1. Mn2Si (P63/mmc, no. 194): r²SCAN energy of formation -0.26 eV/atom
2. Sc2CoBe3 (R-3m, no. 166): r²SCAN energy of formation -0.17 eV/atom
3. Cu3CoRh2O6 (P-3m1, no. 164): r²SCAN+U energy of formation -0.91 eV/atom
4. Na2W2O7 (sodium ditungstate) (P21, no. 4): r²SCAN energy of formation -2.33 eV/atom; vs experimental value: Na2W2O7 (Cmce): formation enthalpy = -2401 kJ/mol